Computed values

compound & symmetry & case & functional & remark & result \\
\hline
thermal ALD of W on W(110) from WF6, then NH3 & - & doses: 10 Pa for 2 s then 100 Pa for 10 s, with 5 s purges & a mean-field microkinetic model on optB88-vdW//rev-vdW-DF2 (worse than guessing on published processes) & this model missed its lab check; saturation is unsure, as dense layers rebuild the surface; no growth of W; that may be false, as this functional puts deposition too far uphill & net W GPC at 300 °C 0.00 atoms/nm²; net W GPC at 400 °C 0.036 atoms/nm² \\
amorphous In2O3 & - & In atom (bonded to 5 O at 2.09 to 2.22 Å), defect-free, quenched sample 6 & HSE06 on r2SCAN geometries & such values missed their lab check, which had only other elements; a learned potential made the glass & C_Q(¹¹⁵In) -132 MHz \\
monoclinic ZrO$_{2}$ & - & Ga-for-Zr substitution next to a C-for-O substitution (Ga$_{\mathrm{Zr}}$–C$_{\mathrm{O}}$), +1 charge state, on the oxygen site with 3 zirconium neighbors between 2.05 and 2.16 Å & r2SCAN & such values missed their lab check & initial-state chemical shift of the oxygen 1s binding energy, referenced to the perfect lattice, for the atom with the higher value of 2 distinct kinds lying 3.1 Å from the centre of the defect 0.31 eV; ΔE$_{B}$(O 1s) w.r.t. perfect bulk (initial-state approx., 1 atom, 3.4 Å from defect center) 0.10 eV; initial-state ΔE$_{B}$(O 1s), defective minus perfect crystal, for a single atom 3.7 Å from the defect centre (lower signed value of 2 site types there) 0.25 eV; initial-state chemical shift of the oxygen 1s binding energy, referenced to the perfect lattice, for the atom with the higher value of 2 distinct kinds lying 3.7 Å from the centre of the defect 0.36 eV; ΔE$_{B}$(O 1s) w.r.t. perfect bulk (initial-state approx., 1 atom, 4.0 Å from defect center) 0.16 eV; ΔE$_{B}$(O 1s) w.r.t. perfect bulk (initial-state approx., 1 atom, 4.1 Å from defect center) 0.13 eV \\
copper substituting for indium near the interface of amorphous HfO$_{2}$ on amorphous In$_{2}$O$_{3}$ & - & 3.2 angstroms inside the In$_{2}$O$_{3}$ (amorphous) from interface 1 & TASK & one site in one model; shallow levels aren't counted; includes a wider rearrangement of the stack & equilibrium trap charge state with E$_{F}$ at E$_{v}$ of a-In$_{2}$O$_{3}$ 3 e; stable charge state with the Fermi level at the conduction band minimum of a-In$_{2}$O$_{3}$ -1 e \\
amorphous In-Ga-O with In:Ga = 2:1 & - & O atom (bonded to 3 In and 1 Ga; 2.47 Å from the defect) at an O vacancy with one H 2.6 Å away (charge -1; as H on metal; the missing O was bonded to 2 In and 1 Ga; the metals nearest to the vacant site are In at 1.4 Å, In at 1.9 Å, Ga at 2.2 Å, In at 3.4 Å and In at 3.4 Å) & HSE06 on r2SCAN geometries & such values missed their lab check; a learned potential made the glass; metals trap two of the electrons, and in HSE06 such forms are almost never as stable as charge +1; the sign means little, as η is near 1 & ¹⁷O quadrupole coupling constant (C_Q) -1.65 MHz \\
NiSi2 & Fm-3m & N trapped at a vacancy of Ni & RPBE on rescaled r2SCAN geometries & not checked against measurements & log10 of the vacancy-to-host-atom ratio at which half of the nitrogen is trapped at 100 °C -15.0; log10 of the vacancy-to-host-atom ratio at which half of the nitrogen is trapped at 400 °C -8.5; log10 of the vacancy-to-host-atom ratio at which half of the nitrogen is trapped at 800 °C -5.5 \\
reaction 1/2 [ScCl3]2(g) + 5/4 SiH3Cl(g) → ScSi(s) + 1/4 SiHCl3(g) + 7/2 HCl(g) & - & - & ωB97M(2) with measured sublimation enthalpies and rev-vdW-DF2's formation energy of the solid & the same calculation in ωB97M-V missed its lab check & reaction enthalpy at 298 K 3.60 eV \\
As_Si at the coincidence-site-lattice interface between Si-terminated NiSi$_{2}$(111) and Ti-terminated TiN(111) & - & area per solute 0.88 nm², supercell with 7:12 surface cells, rotation angle 10.9°, in-plane strains in TiN of -2.8% and -2.8% & RPBE & the same calculation in r2SCAN missed its lab check; an idealized interface, with no sites tried inside the TiN; the conductor would break within itself first & Rice-Wang change in work of separation per solute atom, solute on the NiSi$_{2}$ fracture surface (negative if embrittling) -0.43 eV \\